First-principles data

| formula | functional | remark | static dielectric constant |
|---|---|---|---|
| amorphous Ge35As17Se48 | DFT (r2SCAN) | a learned potential made the glass | 13.7 |
| amorphous Ge20Sn6Se39Te35 | DFT (r2SCAN) | a learned potential made the glass | 18.2 |
| amorphous In32Zn30Zr23Hf15 oxide | DFT (r2SCAN) | a learned potential made the glass | 19.1 |
| amorphous 55SiO₂-40BaO-5MgO (mol%) | DFT (r2SCAN) | a learned potential made the glass | 10.1 |
| amorphous 64.9HfO₂-18.2Ta₂O₅-16.9Al₂O₃ (mol%) | DFT (r2SCAN) | a learned potential made the glass | 17.8 |
| amorphous Hf58La28Si8Ba6 oxide | DFT (r2SCAN) | a learned potential made the glass | 18.3 |
| a-Si₀.₇B₀.₁₆Mg₀.₁₄O₀.₄₁N₀.₉₁₃ | DFT (r2SCAN) | a learned potential made the glass | 7.48 |
| a-Ge₂₁Se₆₆Te₁₃ | DFT (r2SCAN) | a learned potential made the glass | 9.66 |
| amorphous Sn76Si24 oxide | DFT (r2SCAN) | a learned potential made the glass | 12.4 |
| amorphous Zn52Ga32In16 oxide | DFT (r2SCAN) | a learned potential made the glass | 13.0 |
| amorphous 83HfO₂-17Nb₂O₅ (mol%) | DFT (r2SCAN) | a learned potential made the glass | 22.7 |
| amorphous 89ZrO₂-11HfO₂ (mol%) | DFT (r2SCAN) | a learned potential made the glass | 24.7 |
| amorphous 67.3In₂O₃-19.6Ga₂O₃-13.1GeO₂ (mol%) | DFT (r2SCAN) | a learned potential made the glass | 14.6 |
| amorphous 77.3SiO₂-16.6Al₂O₃-6.1B₂O₃ (mol%) | DFT (r2SCAN) | a learned potential made the glass | 4.76 |
| a-Al₀.₃₉Hf₀.₃₄Sr₀.₂₇O₁.₀₂₃N₀.₃₄₁ | DFT (r2SCAN) | a learned potential made the glass | 13.3 |
| amorphous 83.2HfO₂-8.1Al₂O₃-8.6ZrO₂ (mol%) | DFT (r2SCAN) | a learned potential made the glass | 18.8 |
| amorphous 73.2SiO₂-9.3B₂O₃-17.5ZnO (mol%) | DFT (r2SCAN) | a learned potential made the glass | 4.56 |
| a-Si₀.₇Al₀.₃O₁.₁₀₅N₀.₄₉₇ | DFT (r2SCAN) | a learned potential made the glass | 6.73 |
| amorphous Al42Si38Hf20 oxynitride with 15% N | DFT (r2SCAN) | a learned potential made the glass | 8.91 |
| a-Ge₂₃S₃₉Se₃₈ | DFT (r2SCAN) | a learned potential made the glass | 6.16 |
| amorphous 50.3PbO-17La₂O₃-32.7TeO₂ (mol%) | DFT (r2SCAN) | a learned potential made the glass | 16.9 |
| a-Ge₂₅Sb₁₁Ag₉Te₅₅ | DFT (r2SCAN) | a learned potential made the glass | 34.2 |
| amorphous Ga62Zn38 oxide | DFT (r2SCAN) | a learned potential made the glass | 11.4 |
| amorphous 66.7In₂O₃-33.3GeO₂ (mol%) | DFT (r2SCAN) | a learned potential made the glass | 14.1 |